RPBE//rev-vdW-DF2 predicts that Mo(CO)(ads) on hex. MoSi2(10-11) (Si-term.) (remark: the same calculation in rev-vdW-DF2 missed its lab check) has an E_f (vs. Mo(s), CH4(g), H2O(g), H2(g)) of 2.27 eV. DLPNO-CCSD(T)/CBS//B3LYP-D4 plus ωB97M-V/SMD solvation predicts that the aqueous reaction HF + GaCl2(AsH2)(H2O) → AsH3 + GaFCl2(H2O) (undissociated molecules at 1 mol/L in pure water, no explicit solvent) (remark: checked against only a few measurements; the continuum hydrates HF too weakly) has a Gibbs free energy of reaction at 25 °C of -26.1 kJ/mol. PBE0-D3(BJ) predicts that gaseous ScCp2(OiPr) has a d_min(Sc-C), central atom to ligand of 2.472 Å, a longest Sc-C bond length, centre to ligand of 2.501 Å, a Sc-O bond length (central atom to ligand) of 1.888 Å, an IAO partial charge of the central Sc atom of 1.34 e and a q_Bader(Sc), central atom of 1.90 e. r²SCAN molecular dynamics predicts that one impact of a neutral 15 eV He atom on adsorbate-free W(100) (perpendicular impact on a slab at 0 K, lateral offsets of 1.19 Å from an uppermost W and 1.11 Å from W lying 1.5 Å below the top, depth positive below the highest host atom) (remark: one trajectory, not a mean) has a distance between the projectile and the closest atom at time 16.6 fs of 1.30 Å, a distance between the projectile and the closest atom at time 20.6 fs of 1.57 Å, a distance between the projectile and the closest atom at time 23.9 fs of 1.22 Å, a distance between the projectile and the closest atom at time 24.5 fs of 1.25 Å, a distance between the projectile and the closest atom at time 33 fs of 1.78 Å and a distance between the projectile and the closest atom at time 40.7 fs of 2.86 Å.